Calculated properties

Crystal & Case & Theory & Remark & Result \\
\hline
(101)-oriented α-cristobalite SiO₂ with a single-silanol surface concentration of 4.9 × 10¹⁴ cm⁻² & O atom (in Cl3HMoO2; bonded to O and Mo) of the adsorbed product of the step O-MoCl4* + H2O2 → O-MoCl3(OOH)* + HCl (earlier: MoCl5 binds at O-H and loses Cl as HCl), areal coverage of 0.61 per square nanometer & r2SCAN+rVV10 & the product may have lower forms & bond distance R(O–O) 1.44 Å; O-Mo bond distance 1.90 Å; vertical offset Δz from the highest non-H atom of the pre-adsorption surface 2.3 Å \\
bare (001) surface of monoclinic HfO₂ & O atom (bonded to O and 2 Hf of the surface) of adsorbed atomic O, areal coverage of 0.95 per square nanometer & r2SCAN+rVV10 & the surface is metastable, as it has a lower form & O–O bond length to the surface 1.49 Å; smallest r(O–Hf) to a substrate atom 2.09 Å; maximum bond length r_max(O–Hf_surf) 2.31 Å; vertical offset Δz from the highest non-H atom of the pre-adsorption surface 0.1 Å \\